Q: What does DFT (r2SCAN) give for La2Ag3AuGa4 (P-4m2)?
A: The density of states at the Fermi level with spin-orbit coupling is 0.59 per eV per atom.

Q: What does DFT (r2SCAN) give for Rb3CoAg2H9 (R-3m)?
A: The solar-weighted absorptance of an optically thick sample is 83 %, the T_lum (film thickness 10 nm) is 83 %, the width of the hyperbolic region is 0.00 eV and the mean imaginary dielectric constant ε₂ due to interband transitions at wavelengths of 800 to 2500 nm is 4.7.

Q: What does DFT (r2SCAN) give for Ta4CoP (P4/mcc)?
A: The g(EF) is 0.48 per eV per atom.

Q: What does r2SCAN+rVV10 give for Ba2MgRh (R3m)?
A: The m(Rh) is 0.06 μB.

Task: estimate the r2SCAN+rVV10 result for AuF5 (C2/c).
Answer: μ_0M_s 0.072 T and DOS spin polarization at EF -78 %

Q: What does DFT (r2SCAN) give for MgGa6Al3 (P2_1/m)?
A: The g(EF) is 0.38 per eV per atom.

Q: What does r2SCAN+rVV10 give for Sr2PdBi3 (Pmm2)?
A: The absorptive part of the interband relative permittivity at 0.5 eV is 7.5, the absorptive part of the interband relative permittivity at 0.75 eV is 17, the absorptive part of the interband relative permittivity at 1 eV is 25, the absorptive part of the interband relative permittivity at 1.25 eV is 24, the absorptive part of the interband relative permittivity at 1.5 eV is 25 and the absorptive part of the interband relative permittivity at 2 eV is 16.

Q: What does r2SCAN+rVV10 give for NdSmCl3 (C2/m)?
A: The volume is 27.8 Å³ per atom.